First-principles data

Calculations on Be-doped polar orthorhombic ZrO<sub>2</sub> (Pca2₁) with Be on 3.12% of cation sites and charge-compensating vacancies on 1.56% of O sites (epitaxially strained to the (111) plane of the polar phase at 0% biaxial strain, in its own lowest-energy orientation, single Zr<sub>31</sub>BeO<sub>63</sub> SQS) with r2SCAN+rVV10 (remark: not checked against measurements) yield a shortest edge of the pseudocubic cell of 5.065 Å, a middle edge of the pseudocubic cell of 5.074 Å and a longest edge of the pseudocubic cell of 5.275 Å. With hybrid DFT (HSE06), we obtain for monoclinic HfO<sub>2</sub> (P21/c) with Sr on 3.12% of its metal sites, 1.56% of its O sites vacant as charge compensation and an extra 1.56% vacant without it (stress-free, Hf<sub>31</sub>SrO<sub>62</sub> SQS supercell, one configuration) (remark: not checked against measurements) a shortest edge of the pseudocubic cell of 5.132 Å, a middle edge of the pseudocubic cell of 5.187 Å and a longest edge of the pseudocubic cell of 5.303 Å. Calculations on antipolar Pbca Hf<sub>0.5</sub>Zr<sub>0.5</sub>O<sub>2</sub> co-doped with 6.25% La on the cation sublattice and 3.12% Cl on the anion sublattice (stress-free, Hf<sub>15</sub>Zr<sub>15</sub>La<sub>2</sub>O<sub>62</sub>Cl<sub>2</sub> SQS supercell, one configuration) with DFT-PBEsol (remark: not checked against measurements) yield a shortest edge of the pseudocubic cell of 5.070 Å, a middle edge of the pseudocubic cell of 5.124 Å and a longest edge of the pseudocubic cell of 5.296 Å. Calculations on antipolar orthorhombic (Pbca) HfO<sub>2</sub> co-doped with 9.38 cat.% La and 9.38 cat.% P (stress-free, Hf<sub>26</sub>La<sub>3</sub>P<sub>3</sub>O<sub>64</sub> SQS supercell, one configuration) with DFT (LDA) (remark: not checked against measurements) yield a shortest edge of the pseudocubic cell of 4.985 Å, a middle edge of the pseudocubic cell of 5.019 Å and a longest edge of the pseudocubic cell of 5.256 Å. Calculations on antipolar orthorhombic (Pbca) HfO<sub>2</sub> co-doped with 6.25 cat.% Ba and 6.25 cat.% Mo (stress-free, Hf<sub>28</sub>Ba<sub>2</sub>Mo<sub>2</sub>O<sub>64</sub> SQS supercell, one configuration) with r2SCAN+rVV10 (remark: not checked against measurements) yield a shortest edge of the pseudocubic cell of 5.047 Å, a middle edge of the pseudocubic cell of 5.101 Å and a longest edge of the pseudocubic cell of 5.243 Å. With DFT (LDA), we obtain for In-doped polar orthorhombic ZrO<sub>2</sub> (Pca2₁) with In on 6.25% of cation sites and charge-compensating vacancies on 1.56% of O sites (epitaxially strained to the (111) plane of the polar phase at 0% biaxial strain, in its own lowest-energy orientation, single Zr<sub>30</sub>In<sub>2</sub>O<sub>63</sub> SQS) (remark: not checked against measurements) a shortest edge of the pseudocubic cell of 5.024 Å, a middle edge of the pseudocubic cell of 5.045 Å and a longest edge of the pseudocubic cell of 5.220 Å. Calculations on Hf<sub>0.75</sub>Zr<sub>0.25</sub>O<sub>2</sub> in the tetragonal P42/nmc structure with Mg replacing 6.25% of the cations, charge-balanced by vacancies on 3.12% of the O sites (stress-free, Hf<sub>23</sub>Zr<sub>7</sub>Mg<sub>2</sub>O<sub>62</sub> SQS supercell, one configuration) with DFT (r2SCAN) (remark: not checked against measurements; the tetragonal cell is distorted, and is tetragonal only on average) yield a shortest edge of the pseudocubic cell of 5.080 Å, a middle edge of the pseudocubic cell of 5.081 Å and a longest edge of the pseudocubic cell of 5.161 Å. Calculations on Pbcn-phase HfO<sub>2</sub> with Sc and Mo substituting 6.25% and 3.12% of the cations, respectively (stress-free, Hf<sub>29</sub>Sc<sub>2</sub>MoO<sub>64</sub> SQS supercell, one configuration) with DFT (LDA) (remark: not checked against measurements) yield a shortest edge of the pseudocubic cell of 4.868 Å, a middle edge of the pseudocubic cell of 5.142 Å and a longest edge of the pseudocubic cell of 5.644 Å. With DFT (LDA), we obtain for HfO<sub>2</sub> in the tetragonal P42/nmc structure with Lu replacing 6.25% of the cations, charge-balanced by vacancies on 1.56% of the O sites (epitaxially strained to the (001) plane of the polar phase at +2% biaxial strain, in its own lowest-energy orientation, single Hf<sub>30</sub>Lu<sub>2</sub>O<sub>63</sub> SQS) (remark: not checked against measurements; the tetragonal cell is distorted, and is tetragonal only on average) a shortest edge of the pseudocubic cell of 5.019 Å, a middle edge of the pseudocubic cell of 5.087 Å and a longest edge of the pseudocubic cell of 5.292 Å. Calculations on Sr-doped polar orthorhombic HfO<sub>2</sub> (Pca2₁) with Sr on 6.25% of cation sites and charge-compensating vacancies on 3.12% of O sites (epitaxially strained to the (111) plane of the polar phase at 0% biaxial strain, in its own lowest-energy orientation, single Hf<sub>30</sub>Sr<sub>2</sub>O<sub>62</sub> SQS) with DFT (r2SCAN) (remark: not checked against measurements) yield a shortest edge of the pseudocubic cell of 5.036 Å, a middle edge of the pseudocubic cell of 5.112 Å and a longest edge of the pseudocubic cell of 5.272 Å. With DFT (LDA), we obtain for monoclinic HfO<sub>2</sub> (P21/c) alloyed with Al and P at 3.12% and 3.12% of the metal sites, respectively (stress-free, Hf<sub>30</sub>AlPO<sub>64</sub> SQS supercell, one configuration) (remark: not checked against measurements) a shortest edge of the pseudocubic cell of 5.059 Å, a middle edge of the pseudocubic cell of 5.079 Å and a longest edge of the pseudocubic cell of 5.250 Å. With r2SCAN+rVV10, we obtain for Hf<sub>0.75</sub>Zr<sub>0.25</sub>O<sub>2</sub> + 12.5 at.% Sc (cation basis), orthorhombic Pbca, antipolar, with 3.12% of O sites empty to balance the dopant charge (stress-free, Hf<sub>21</sub>Zr<sub>7</sub>Sc<sub>4</sub>O<sub>62</sub> SQS supercell, one configuration) (remark: not checked against measurements) a shortest edge of the pseudocubic cell of 5.013 Å, a middle edge of the pseudocubic cell of 5.085 Å and a longest edge of the pseudocubic cell of 5.194 Å. With r2SCAN+rVV10, we obtain for HfO<sub>2</sub> + 6.25 at.% Y (cation basis), orthorhombic Pbca, antipolar, with 1.56% of O sites empty to balance the dopant charge (epitaxially strained to the (001) plane of the polar phase at 0% biaxial strain, in its own lowest-energy orientation, single Hf<sub>30</sub>Y<sub>2</sub>O<sub>63</sub> SQS) (remark: not checked against measurements) a shortest edge of the pseudocubic cell of 5.034 Å, a middle edge of the pseudocubic cell of 5.062 Å and a longest edge of the pseudocubic cell of 5.245 Å. Calculations on antipolar orthorhombic (Pbca) ZrO<sub>2</sub> co-doped with 6.25 cat.% La and 6.25 cat.% V (stress-free, Zr<sub>28</sub>La<sub>2</sub>V<sub>2</sub>O<sub>64</sub> SQS supercell, one configuration) with r2SCAN+rVV10 (remark: not checked against measurements) yield a shortest edge of the pseudocubic cell of 5.058 Å, a middle edge of the pseudocubic cell of 5.110 Å and a longest edge of the pseudocubic cell of 5.276 Å. With DFT (r2SCAN), we obtain for antipolar orthorhombic (Pbca) ZrO2 with Ti on 12.5% of the cation sites (clamped to the polar phase's (111) plane at -2% biaxial strain, in its own lowest orientation, one quasi-random Zr28Ti4O64 cell) (remark: not checked against measurements) a shortest edge of the pseudocubic cell of 4.973 Å, a middle edge of the pseudocubic cell of 5.033 Å and a longest edge of the pseudocubic cell of 5.215 Å. With DFT-PBEsol, we obtain for Y-doped polar orthorhombic Hf<sub>0.5</sub>Zr<sub>0.5</sub>O<sub>2</sub> (Pca2₁) with Y on 12.5% of cation sites and charge-compensating vacancies on 3.12% of O sites (epitaxially strained to the (001) plane of the polar phase at -2% biaxial strain, in its own lowest-energy orientation, single Hf<sub>14</sub>Zr<sub>14</sub>Y<sub>4</sub>O<sub>62</sub> SQS) (remark: not checked against measurements) a shortest edge of the pseudocubic cell of 4.971 Å, a middle edge of the pseudocubic cell of 5.141 Å and a longest edge of the pseudocubic cell of 5.287 Å. Calculations on polar orthorhombic (Pca21) ZrO2 with Nd on 6.25% of the cation sites and compensating vacancies on 1.56% of the O sites (clamped to the polar phase's (111) plane at 0% biaxial strain, in its own lowest orientation, one quasi-random Zr30Nd2O63 cell) with DFT-PBEsol (remark: not checked against measurements) yield a shortest edge of the pseudocubic cell of 5.076 Å, a middle edge of the pseudocubic cell of 5.115 Å and a longest edge of the pseudocubic cell of 5.274 Å. With r2SCAN+rVV10, we obtain for non-polar orthorhombic (Pbcn) HfO2 with Si on 6.25% of the cation sites and Sn on 6.25% of the cation sites (stress-free, one quasi-random Hf28Si2Sn2O64 cell) (remark: not checked against measurements) a shortest edge of the pseudocubic cell of 4.869 Å, a middle edge of the pseudocubic cell of 5.140 Å and a longest edge of the pseudocubic cell of 5.626 Å. Calculations on Y-doped polar orthorhombic ZrO<sub>2</sub> (Pca2₁) with Y on 12.5% of cation sites and charge-compensating vacancies on 3.12% of O sites (epitaxially strained to the (111) plane of the polar phase at 0% biaxial strain, in its own lowest-energy orientation, single Zr<sub>28</sub>Y<sub>4</sub>O<sub>62</sub> SQS) with DFT-PBEsol (remark: not checked against measurements) yield a shortest edge of the pseudocubic cell of 5.095 Å, a middle edge of the pseudocubic cell of 5.147 Å and a longest edge of the pseudocubic cell of 5.265 Å. With DFT (r2SCAN), we obtain for Mg/Nb co-doped tetragonal ZrO<sub>2</sub> (P42/nmc) with 6.25% Mg and 12.5% Nb on the cation sites (stress-free, Zr<sub>26</sub>Nb<sub>4</sub>Mg<sub>2</sub>O<sub>64</sub> SQS supercell, one configuration) (remark: not checked against measurements) a shortest edge of the pseudocubic cell of 5.065 Å, a middle edge of the pseudocubic cell of 5.076 Å and a longest edge of the pseudocubic cell of 5.235 Å. With DFT (r2SCAN), we obtain for Hf<sub>0.5</sub>Zr<sub>0.5</sub>O<sub>2</sub> + 18.8 at.% Cr (cation basis), orthorhombic Pbca, antipolar, with 4.69% of O sites empty to balance the dopant charge (stress-free, Hf<sub>13</sub>Zr<sub>13</sub>Cr<sub>6</sub>O<sub>61</sub> SQS supercell, one configuration) (remark: not checked against measurements) a shortest edge of the pseudocubic cell of 4.999 Å, a middle edge of the pseudocubic cell of 5.058 Å and a longest edge of the pseudocubic cell of 5.187 Å. With r2SCAN+rVV10, we obtain for non-polar orthorhombic (Pbcn) HfO2 with Al on 3.12% of the cation sites and V on 3.12% of the cation sites (stress-free, one quasi-random Hf30AlVO64 cell) (remark: not checked against measurements) a shortest edge of the pseudocubic cell of 4.879 Å, a middle edge of the pseudocubic cell of 5.166 Å and a longest edge of the pseudocubic cell of 5.681 Å. Calculations on the orthorhombic antipolar polymorph of ZrO<sub>2</sub> with Pbca symmetry (in-plane lattice fixed to the polar phase's (101) plane at -2% biaxial strain, most stable orientation of this phase) with DFT (LDA) (remark: not checked against measurements) yield a shortest edge of the pseudocubic cell of 4.916 Å, a middle edge of the pseudocubic cell of 5.014 Å and a longest edge of the pseudocubic cell of 5.205 Å. Calculations on ZrO<sub>2</sub> + 6.25 at.% La (cation basis), orthorhombic Pbca, antipolar, with 1.56% of O sites empty to balance the dopant charge (epitaxially strained to the (111) plane of the polar phase at +3% biaxial strain, in its own lowest-energy orientation, single Zr<sub>30</sub>La<sub>2</sub>O<sub>63</sub> SQS) with r2SCAN+rVV10 (remark: not checked against measurements) yield a shortest edge of the pseudocubic cell of 5.156 Å, a middle edge of the pseudocubic cell of 5.167 Å and a longest edge of the pseudocubic cell of 5.342 Å. With DFT-PBEsol, we obtain for monoclinic Hf<sub>0.5</sub>Zr<sub>0.5</sub>O<sub>2</sub> (P21/c) alloyed with Al and P at 3.12% and 3.12% of the metal sites, respectively (stress-free, Hf<sub>15</sub>Zr<sub>15</sub>AlPO<sub>64</sub> SQS supercell, one configuration) (remark: not checked against measurements) a shortest edge of the pseudocubic cell of 5.124 Å, a middle edge of the pseudocubic cell of 5.135 Å and a longest edge of the pseudocubic cell of 5.328 Å. Calculations on Hf<sub>0.75</sub>Zr<sub>0.25</sub>O<sub>2</sub> in the tetragonal P42/nmc structure with Al replacing 6.25% of the cations, charge-balanced by vacancies on 1.56% of the O sites (stress-free, Hf<sub>23</sub>Zr<sub>7</sub>Al<sub>2</sub>O<sub>63</sub> SQS supercell, one configuration) with DFT-PBEsol (remark: not checked against measurements; the tetragonal cell is distorted, and is tetragonal only on average) yield a shortest edge of the pseudocubic cell of 5.049 Å, a middle edge of the pseudocubic cell of 5.052 Å and a longest edge of the pseudocubic cell of 5.161 Å. Calculations on antipolar Pbca-Hf<sub>0.75</sub>Zr<sub>0.25</sub>O<sub>2</sub> with 3.12% of the host cations replaced by germanium (stress-free, Hf<sub>23</sub>Zr<sub>8</sub>GeO<sub>64</sub> SQS supercell, one configuration) with DFT (LDA) (remark: not checked against measurements) yield a shortest edge of the pseudocubic cell of 4.955 Å, a middle edge of the pseudocubic cell of 5.002 Å and a longest edge of the pseudocubic cell of 5.172 Å. Calculations on polar orthorhombic (Pca21) ZrO2 with Ga on 6.25% of the cation sites and compensating vacancies on 1.56% of the O sites (clamped to the polar phase's (111) plane at +2% biaxial strain, in its own lowest orientation, one quasi-random Zr30Ga2O63 cell) with DFT (r2SCAN) (remark: not checked against measurements) yield a shortest edge of the pseudocubic cell of 5.098 Å, a middle edge of the pseudocubic cell of 5.111 Å and a longest edge of the pseudocubic cell of 5.325 Å. Calculations on monoclinic HfO<sub>2</sub> (P21/c) alloyed with Sc and Mo at 12.5% and 6.25% of the metal sites, respectively (stress-free, Hf<sub>26</sub>Sc<sub>4</sub>Mo<sub>2</sub>O<sub>64</sub> SQS supercell, one configuration) with r2SCAN+rVV10 (remark: not checked against measurements) yield a shortest edge of the pseudocubic cell of 5.071 Å, a middle edge of the pseudocubic cell of 5.171 Å and a longest edge of the pseudocubic cell of 5.237 Å. With DFT-PBEsol, we obtain for Li-doped monoclinic HfO<sub>2</sub> (P21/c) with Li on 6.25% of cation sites and charge-compensating vacancies on 4.69% of O sites (stress-free, Hf<sub>30</sub>Li<sub>2</sub>O<sub>61</sub> SQS supercell, one configuration) (remark: not checked against measurements) a shortest edge of the pseudocubic cell of 5.108 Å, a middle edge of the pseudocubic cell of 5.144 Å and a longest edge of the pseudocubic cell of 5.280 Å. With DFT (LDA), we obtain for Hf<sub>0.5</sub>Zr<sub>0.5</sub>O<sub>2</sub> + 3.12 at.% Sr (cation basis), orthorhombic Pbca, antipolar, with 1.56% of O sites empty to balance the dopant charge (epitaxially strained to the (111) plane of the polar phase at +2% biaxial strain, in its own lowest-energy orientation, single Zr<sub>16</sub>Hf<sub>15</sub>SrO<sub>63</sub> SQS) (remark: not checked against measurements) a shortest edge of the pseudocubic cell of 5.035 Å, a middle edge of the pseudocubic cell of 5.079 Å and a longest edge of the pseudocubic cell of 5.250 Å. With r2SCAN+rVV10, we obtain for antipolar orthorhombic (Pbca) HfO2 with La on 12.5% of the cation sites and compensating vacancies on 3.12% of the O sites, with the dopants filling adjacent cation planes in turn, normal to the polar phase's a axis (σ = 0, Hf<sub>28</sub>La<sub>4</sub>O<sub>62</sub> supercell) (remark: not checked against measurements) a shortest edge of the pseudocubic cell of 5.060 Å, a middle edge of the pseudocubic cell of 5.124 Å and a longest edge of the pseudocubic cell of 5.299 Å.